RPBE//rev-vdW-DF2 gives the reaction SiH3Cl* → SiH3* + Cl* on Co/Si-terminated CoSi(100) precovered with 3.4 CO per nm² (1.17 nm² cell) (remark: the barrier may be too high, as the path starts above the reactants' lowest state) an activation energy of the reverse reaction from the separately adsorbed products of 0.63 eV and an apparent activation energy relative to the gas-phase reactant of -0.22 eV. r2SCAN+rVV10 predicts that MeOH adsorbed on Pt(111), with a quarter layer of O in fcc hollows (2×2) (coverage 0.94 per nm², intact) has an E_def(surface) of 0.06 eV, a distortion energy of the adsorbate, E_dist,ads of 0.02 eV, an interaction energy of adsorbate and substrate frozen in their adsorbed geometries of -0.86 eV, a nonlocal correlation contribution to the adsorption energy (dispersion) of -0.27 eV, a ΔZPE_ads of 0.06 eV and an ω_max of the adsorbate (harmonic) of 3666 cm-1. HSE06 gives substitutional N on the O site paired with substitutional Y on the Zr site (N_O–Y_Zr) in tetragonal ZrSiO₄ (zirconium(IV) silicate) [I4₁/amd, No. 141] (lowest-energy structure taken separately for each charge) (remark: the pair may not be bound; the supercell may bias an open shell's anisotropy; not checked against measurements) a (-1/-2) charge transition level above the VBM at -1.5% hydrostatic volume change of 3.010 eV, a (-1/-2) charge transition level above the VBM at +1.5% hydrostatic volume change of 2.943 eV, an ε(-1/-2) − E_VBM at -2% biaxial (001) strain of 2.964 eV, an ε(-1/-2) − E_VBM at +2% biaxial (001) strain of 2.963 eV, a defect level E(-1/-2) − E_v in the most stable orientation, uniaxially stressed along [100] to -1% strain of 2.996 eV and a defect level E(-1/-2) − E_v in the most stable orientation, uniaxially stressed along [100] to +1% strain of 2.995 eV. LDA gives wurtzite-phase GaN in which arsenic occupies 4.17% of the anion positions (Ga₄₈N₄₆As₂ cell at zero stress, uniform ferroelectric switching through the h-BN-like structure) (remark: the same calculation in r2SCAN+rVV10 missed its lab check; real films switch at far lower fields) an E_c (intrinsic, max. path slope, forward) of 38.8 MV/cm and an intrinsic coercive field from max. dE/dP along the path, backward switching of 38.9 MV/cm. r2SCAN gives a Zn atom (neighbours O at 1.94, 2.00, 2.09 and 2.20 Å; H at 1.81 Å; nearest metal Zn at 2.82 Å; 1.81 Å from the defect) at interstitial H (charge -1; as H on metal; nearest metals Zn at 1.8 Å, Ga at 1.8 Å, Zn at 2.2 Å, Zn at 2.5 Å and Zn at 2.7 Å) in a-In–Ga–Zn–O with cation ratio In:Ga:Zn = 1:1:4 (remark: such values missed their lab check; a learned potential made the glass; usually not the lowest form at this charge) a C_Q(⁶⁷Zn) of 25.1 MHz and an EFG asymmetry parameter η of 0.55. transition-state theory with Eckart tunneling on PBE0-D3(BJ)//ωB97X-D3(BJ) gives the gas-phase oxygen transfer Ir(hfac)(CO) + N2O → IrO(hfac)(CO) + N2 (hfac: hexafluoroacetylacetonate) (remark: the same calculation in ωB97M-V missed its lab check on rates; needs a change of spin, so may be far slower; overstated, as the saddle lies below the reactants; strong spin-orbit coupling is left out; a far lower saddle may exist) a common logarithm of the limiting high-pressure second-order rate constant in cm³/(molecule·s) at 100 °C via the singlet pathway of -14.2, a common logarithm of the limiting high-pressure second-order rate constant in cm³/(molecule·s) at 200 °C via the singlet pathway of -14.0, a common logarithm of the limiting high-pressure second-order rate constant in cm³/(molecule·s) at 300 °C via the singlet pathway of -13.8 and a common logarithm of the limiting high-pressure second-order rate constant in cm³/(molecule·s) at 400 °C via the singlet pathway of -13.7. ωB97M-V/C-PCM//B3LYP-D4 predicts that the aqueous cleavage of the Si-Ge bond of Si(GeH3)(OH)2-GeH3 (a cluster model of SiGe) by F⁻ (1 further explicit water, etchant at 1 mol/L, associative path) (remark: this method missed its lab check; the change with temperature is unreliable; with so few waters the barrier may be far off; ωB97M-V's barriers for Ge and SiGe are far above those from measured etch rates) has a base-10 logarithm of the per-bond Eyring rate in s⁻¹ at 80 °C and an etchant concentration of 1 mol L⁻¹ of 9.2. r2SCAN on HSE06 geometries gives N on B's site in BN [F-43m] (charge +1, spin 1/2, about C3v symmetry, nucleus: B with 4 N at 1.54 to 1.57 Å, 4.22 Å from the atom with the most spin, mean of 3 alike) (remark: in a test radical the isotropic part was over 25% off the all-electron value) an isotropic hyperfine parameter a for ¹¹B of 6.51 MHz and an A_dip(¹¹B) (A∥ = A_iso + 2A_dip) of 0.93 MHz.